Within PBE+D3, the (100) surface of lautite (CuAsS) in Pnma (16.8 Å film) is found to have a calculated band gap of 0.00 eV. trigonal MoCrC2 in #164 was studied in SevenNet-0 (machine-learned potential), where its K0 equals 258 GPa.